O vacancy in the vicinity of the a-SiO₂/a-La₂O₃ interface, 4.0 Å into the amorphous La2O3 from interface 2, at a site bonded to 4 La by HISS (remark: one site in one model; the glass itself may hold the carrier; not converged with the cell's size; the same calculation in HSE06 missed its lab check) -> transition level above valence band of amorphous La2O3 (-1/-2) 5.06 eV